First-principles data

elementary step Ir(CH₂CHCH₂)₂* + O* → Ir(CH₂CHCH₂)(CH₂CCH₂)* + OH* on Ir(111)
functional: optB88-vdW//rev-vdW-DF2
remark: the same calculation in rev-vdW-DF2 missed its lab check
E_act vs. separately adsorbed reactants: 1.23 eV